Simulation summary

hexagonal La (0001)/tetragonal ZnF2 (100) junction
functional: r2SCAN+rVV10
minimum atom–atom distance between film and substrate: 2.34 Å
interface dipole (ID): -0.972 eV

Ni (111) deposited on WO3 (−101)
functional: r2SCAN+rVV10 with HSE06 band edges
electron injection barrier: 0.0141 eV

Pd3Hf/a-HfO2 interface
functional: r²SCAN
remark: a learned potential made the glass
workfunction of the detached gate metal: 4.20 eV
work of adhesion Wad for rigid separation: 1.96 J m-2

junction between β-Al0.5In0.25Ga1.25O3 and β-Al1.5In0.25Ga0.25O3 on β-Al0.5In0.25Ga1.25O3(010)
functional: a dielectric-dependent hybrid + SOC
CBO (β-Al1.5In0.25Ga0.25O3 − β-Al0.5In0.25Ga1.25O3): 0.720 eV
calculated band gap of β-Al0.5In0.25Ga1.25O3: 5.13 eV
calculated band gap of β-Al1.5In0.25Ga0.25O3: 6.12 eV

cubic CaSe (100)/rhombohedral KDyS2 (10-14) interface
functional: r2SCAN+rVV10 with HSE06 band edges
remark: 4f levels left out
VBO (CaSe − KDyS2): 0.643 eV
CBO (CaSe − KDyS2): 0.328 eV

TaW3C4 (No. 187)
functional: r²SCAN
heat of formation: -0.19 eV per atom

cubic Ir (111)/cubic BaSnO3 (110) junction, fit 3
functional: r2SCAN+rVV10
remark: this method failed a lab check: work of separation
work of separation per unit area: 1.87 J m-2

amorphous BPO4 on GaN
functional: r²SCAN
remark: a learned potential made the glass
density of the dielectric: 1.81 g/cm3
optical dielectric constant of the insulator: 1.94